Simulation summary

formula; space group; case; functional; remark; result
bare GaN(10-10); -; Ti atom (bonded to 4 N, and to N of the surface) of intact adsorbed Ti(NMe2)4, coverage 1.01 per nm²; r2SCAN ΔSCF on r2SCAN+rVV10 geometries; "not checked against measurements; partly dissociated, with a bond stretched by over 18%; less sure, as electrons probably drifted into a level that the hole pulls down; less sure for a transition metal in a compound"; "core-level Ti 2p3/2 binding-energy shift (relative to Ti bonded to 4 N in gaseous Ti(NMe2)4) 0.97 eV; final-state (screening) part of the Ti 2p3/2 shift (relative to Ti bonded to 4 N in gaseous Ti(NMe2)4) -1.43 eV"
Cd–Te bond cleavage in Cd(OH)(H2O)2-TeH (a cluster model of CdTe) by HCl in aqueous solution; -; pathway with the new ligand coordinating to the metal first, 3 additional explicit waters, preformed etchant complex at 1 mol/L; r2SCAN-D4/SMD//B3LYP-D4; "this method missed its lab check; the change with temperature is unreliable; the metal has fewer neighbors than in many solids, so may react far more easily than its film; the metal may hold too few waters; ωB97M-V's barriers on metals are below measured ones"; log10 of the Eyring rate constant per bond (s⁻¹) at 80 °C and 1 M preassociated etchant 4.0
MgO; Fm-3m; Hg on Mg's site, net spin 1 μB at charge -1 and 0 μB at charge -2; HSE; such values missed their lab check; "ΔE_rel at q = -1, initial geometry q = -2 1.14 eV; Huang-Rhys parameter for charge state -1, from the relaxed geometry of charge state -2 16; effective phonon frequency ħΩ for charge state -1 in the -1/-2 configuration coordinate diagram 63 meV; ΔE_rel at q = -2, initial geometry q = -1 1.05 eV; Huang-Rhys parameter for charge state -2, from the relaxed geometry of charge state -1 15; effective phonon frequency ħΩ for charge state -2 in the -1/-2 configuration coordinate diagram 63 meV"
amorphous In-Ga oxide (In:Ga = 1:5); -; "Ga atom (bonded to 4 O; 3.68 Å from the defect) at an O vacancy holding two H (charge 0; as two H on metals; the missing O was bonded to 3 Ga; nearest metals Ga at 1.9 Å, Ga at 1.9 Å, Ga at 2.1 Å, Ga at 3.1 Å and Ga at 3.6 Å)"; LAK on r2SCAN geometries; "such values missed their lab check; a learned potential made the glass"; ⁷¹Ga quadrupolar coupling constant C_Q 28.6 MHz
monoclinic HfO2; -; Os dopant on a Hf site (OsHf), charge +2, spin 1, about C1 symmetry, nucleus: Os with 7 O at 1.88 to 2.09 Å, part of the defect and with the most spin; DD-PBE0 on HSE06 geometries; "transition-metal guests' couplings missed their lab check; the orbital term is left out, and may be large; the isotropic part lacks core polarization"; Os-189 anisotropic HFCC b (A∥ = a + 2b) 23.6 MHz
amorphous Al2O3 film surface carrying 7.2 fluorine atoms per nm²; -; ligand transfer F* + SiBr4 → Br* + SiFBr3, which hands Br to a top Al atom (originally bonded to 2 O and 2 F), surface area of 1.11 nm² per cell; HSE06-D3(BJ)//r2SCAN+rVV10; "r2SCAN+rVV10 missed its lab check on barriers; one patch of a glass that a learned potential made; the surface is metastable, as it has a lower form"; "activation energy from the adsorbed state 0.80 eV; transition-state energy relative to the separated reactants -0.06 eV; backward barrier from the adsorbed product state 0.79 eV; overall barrier including desorption (largest rise from any state to a later one) 0.80 eV"
ScF3(100) (6-fold coordinated site); -; reaction Sc* + 3 F* + 2 HNMe2(g) → Sc vacancy + ScF(NMe2)2(g) + 2 HF(g) at a top Sc atom (originally bonded to 6 F), surface area of 1.62 nm² per cell; rev-vdW-DF2//r2SCAN+rVV10; "r2SCAN+rVV10 missed its lab check on which materials etch; includes a rearrangement of the surface; the vacancy's form may be peculiar to r2SCAN+rVV10"; overall ΔE per removed atom 6.84 eV
pre-reactive complex in the gas-phase reaction of InF3 with CH3CH(CH3)OH forming In(CH3CH(CH3)O)F2 and HF; -; calculated as a singlet; ωB97M-V//ωB97X-D3(BJ); not checked against measurements; H(298 K) − ΣH(free reactants, 298 K) -123.4 kJ mol⁻¹